When a Ca-for-Al substitution (CaAl) in luzonite AlAs4Ga3 (atomically ordered alloy) is calculated with r²SCAN, the unpaired electrons (charge 0) is 1 and the unpaired electrons (charge -1) is 0.0.
When a single B-step kink (close-packed step, triangular microfacet) on (111) of nickel (Ni) (Fm-3m) (averaged over nickel atoms having 11 neighbors within a 2.94 Å radius, from high-index (9 11 5) without reconstruction, 6.1 Å between kinks, terraces of width 7.1 Å) is calculated with PBEsol, the outward displacement from the bulk site (normal to the vicinal surface) is 0.04 Å, the mean change in its bond lengths from the bulk is -0.2 %, the centre of its occupied d states (relative to the Fermi level) is -2.03 eV and the atomic magnetic moment is 0.64 μB.
When P on Ge's site next to a vacancy of O in alpha-quartz GeO2 (P3121) (charge -1, C1 symmetry, local vibrational mode: the 3rd highest of 7, mostly of atoms other than the defect's P, in a phonon gap) is calculated with r²SCAN, the share of the mode's kinetic energy (on an O 1.58 Å from the defect's P) is 0.61, the share of the mode's kinetic energy (on an O 1.59 Å from the defect's P) is 0.10, the share of the mode's kinetic energy (on the defect's P) is 0.09, the share of the mode's kinetic energy (on a nearby Ge) is 0.07, the share of the mode's kinetic energy (on an O 1.48 Å from the defect's P) is 0.06 and the share of the mode's kinetic energy (on an O 1.55 Å from the defect's P) is 0.02.
We ran harmonic transition-state theory on RPBE//rev-vdW-DF2 on the dissociation of adsorbed SiH4 into adsorbed SiH3 and H on the I-covered, Si-terminated TaSi2(10-12) surface (6.5 I nm⁻²) (surface cell area 1.53 nm²) (remark: the surface itself rearranges; the layer rearranges into a higher form than its reference, and a lower one may exist; an adsorbed state may be short-lived; the barrier may be far too high, as the path may not begin at the reactant's lowest pose; the search may have missed a lower arrangement of the layer; getting through the layer probably has a higher barrier) and found that its log10 of the backward rate constant in s⁻¹ (300 °C, per site at unit coverages) is 9.5.
When a Rh interstitial (Rh_i) in diamond cubic elemental silicon (Fd-3m) (charge +1, spin 1, about Td symmetry, nucleus: Si with 4 Si at 2.33 to 2.40 Å and 1 Rh at 2.48 Å, 2.48 Å from the atom with the most spin, mean of 4 alike) is calculated with r²SCAN on HSE06 geometries, the net spin on the atom (in its Voronoi cell) is 0.110 electrons.
We ran r²SCAN+rVV10 on a loss peak (mostly the O-H stretch of weakly hydrogen-bonded OH bonded to Si) in the infrared difference spectrum (after less before, reacting groups only, field normal to the surface, 20 cm-1 line width) of the step O-SiMe3* + ZrCp(NMe2)3 → O-Zr(C5H5)(NMe2)2* + SiMe3(NMe2) (earlier: SiMe3(NMe2) binds at O-H and loses NMe2 as HNMe2) on α-cristobalite SiO2(101) with 4.9 single silanols per nm² (1.6 nm² cell) (remark: such values missed their lab check in r2SCAN+rVV10; the product may have lower forms) and found that its harmonic wavenumber is 3695 cm-1.
When the thermal ALD cycle Ti(CH3)Cl3 → purge → SiHCl3 → purge → H2 → purge for Ti5Si3 on the Si/Ti-terminated (0001) surface of Ti5Si3 (doses: 10 Pa for 2 s then 100 Pa for 10 s then 100 Pa for 10 s, with 5 s purges) is calculated with a mean-field microkinetic model on r²SCAN+rVV10//rev-vdW-DF2 (worse than guessing on published processes) (remark: this model missed its lab check; growth from the precursor alone may be false; the model has no sink for the precursor's carbon, so any that stays limits growth; some by-products' volatility is assumed; saturation is unsure, as dense layers rebuild the surface; no growth of Ti5Si3, with solid TiC favoured; that may be false, as this functional puts deposition too far uphill; the outcome rests on a by-product's vapour pressure, which is very unsure), the net Si growth per cycle (200 °C) is 0.00 atoms/nm² and the net Ti growth per cycle (200 °C) is 0.00 atoms/nm².
We ran r²SCAN on an O atom (bonded to 2 Ga and 1 Zn; 2.82 Å from the defect) at an O vacancy holding two H (charge 0; as two H on metals; the missing O was bonded to 1 In, 1 Ga and 1 Zn; nearest metals Zn at 1.8 Å, Ga at 2.1 Å, In at 2.6 Å, Ga at 3.1 Å and Ga at 3.2 Å) in amorphous oxide with a metal composition of In:Ga:Zn = 1:2:1 (remark: not checked against measurements; a learned potential made the glass; with the core hole its sign may differ) and found that its initial-state O 1s binding-energy shift (relative to its element's mean in the defect-free film) is 0.15 eV and its initial-state O 1s binding-energy shift (relative to the same atom without the defect) is 0.01 eV.
When cleavage through a sheet of Nb on Ir sites in the (111) plane of Ir (Fm-3m) (3.91 Nb per nm² or 1 per 4 primitive cells of the plane, neutral cell, cut between atomic planes 2.22 Å apart) is calculated with r²SCAN, the traction (at a rigid opening of 0.25 Å) is 36.7 GPa, the traction (at a rigid opening of 0.45 Å) is 42.8 GPa, the traction (at a rigid opening of 0.65 Å) is 39.8 GPa, the traction (at a rigid opening of 0.9 Å) is 31.9 GPa, the traction (at a rigid opening of 1.4 Å) is 16.5 GPa and the traction (at a rigid opening of 2.2 Å) is 4.66 GPa.
When gaseous SiCl(OSiH3) (name: chloro(siloxo)silicon) is calculated with G0W0@ωB97X-D3(BJ)//ωB97X-D3(BJ), the binding energy of occupied level 7 (counted from the highest, with levels of like energy grouped) is 14.6 eV, the binding energy of occupied level 8 (counted from the highest, with levels of like energy grouped) is 15.1 eV, the binding energy of occupied level 9 (counted from the highest, with levels of like energy grouped) is 16.8 eV and the binding energy of occupied level 10 (counted from the highest, with levels of like energy grouped) is 19.6 eV.
We ran r²SCAN on a Cd-for-Be substitution (CdBe) in bromellite (beryllia) and found that its distance from the Cd atom to its nearest neighbour, O (charge +1) is 2.01 Å, its displacement of the Cd atom from the lattice site (charge +1) is 0.09 Å, its distance from the Cd atom to its nearest neighbour, O (charge -1) is 2.12 Å, its displacement of the Cd atom from the lattice site (charge -1) is 0.06 Å, its distance from the Cd atom to its nearest neighbour, O (charge -2) is 2.19 Å and its displacement of the Cd atom from the lattice site (charge -2) is 0.12 Å.
When gaseous MnCp(CO)2(OH2) (name: aquadicarbonyl(cyclopentadienyl)manganese) is calculated with binary-encounter-Bethe (BEB) theory on Hartree-Fock orbitals with an ωB97M-V threshold (remark: not checked against measurements), the total electron-impact ionization cross section at 50 eV is 19.5 Å², the total electron-impact ionization cross section at 70 eV is 21.5 Å², the total electron-impact ionization cross section at 100 eV is 21.7 Å², the total electron-impact ionization cross section at 200 eV is 18.4 Å², the total electron-impact ionization cross section at 500 eV is 11.4 Å² and the total electron-impact ionization cross section at 1000 eV is 7.06 Å².